1. titanium monosilicide (space group Cmcm), (010) face, t_film = 14.0 Å: vdW-DF2 surface energy 1.55 J/m²
2. TiPdNiAl (space group F-43m), (110) face, t_film = 10.6 Å: vdW-DF-cx (remark: doubtful: it includes the strain energy of another functional's geometry) surface energy 2.07 J/m²
3. Sn3Ge5C2 (space group Imm2), (010) surface, 7.7 Å film: rev-vdW-DF2 surface energy 0.72 J/m²
4. Co2V2O7 (space group C2/m), (010) surface, 12.7 Å film: HSE06 hybrid DFT surface energy 0.50 J/m²
5. Ni6SnTe2 (space group I4mm), (100) face, t_film = 5.6 Å: HSE12s (remark: doubtful: it includes the strain energy of another functional's geometry) surface energy 1.14 J/m²
6. MgCd3STe3 (space group P3m1), (11-20) surface, 11.1 Å film: r2SCAN meta-GGA surface energy 0.21 J/m²
7. SrMg2F6 (space group P-31m), (10-11) face, t_film = 13.6 Å: HSE06 hybrid DFT (remark: doubtful: it includes the strain energy of another functional's geometry) surface energy 0.53 J/m²
8. CsLiCd3O4 (space group Cm), (010) face, t_film = 3.7 Å: MACE-MPA-0 (machine-learned potential) surface energy 0.38 J/m²
9. Mg3Pd3Ga2 (space group Cmcm), (001) face, t_film = 13.1 Å: PET-OMAD-S (machine-learned potential) surface energy 1.10 J/m²
10. Ni3Ga2Al (space group P-3m1), (11-20) face, t_film = 8.1 Å: SevenNet-0 (machine-learned potential) surface energy 0.88 J/m²
11. Ta5Pt (space group C2/m), (110) face, t_film = 12.7 Å: DFT (PBEsol) surface energy 2.98 J/m²
12. SnZnGe2O6 (space group C2/c), (010) face, t_film = 10.2 Å: HISS (remark: doubtful: it includes the strain energy of another functional's geometry) surface energy 0.82 J/m²
13. La4Zn2O (space group I4/mmm), (001) surface, 14.6 Å film: HSE06 hybrid DFT (remark: doubtful: it includes the strain energy of another functional's geometry) surface energy 0.72 J/m²
14. LuIrAl (space group P-62m), (10-10) face, t_film = 6.0 Å: PET-OMat-S (machine-learned potential) surface energy 1.44 J/m²
15. K2HgSnSe4 (space group I-42m), (100) face, t_film = 12.0 Å: HISS (remark: doubtful: it includes the strain energy of another functional's geometry) surface energy 0.19 J/m²
16. Nb5Ru6Pd (space group Immm), (001) surface, 12.7 Å film: DFT (PBEsol) surface energy 2.73 J/m²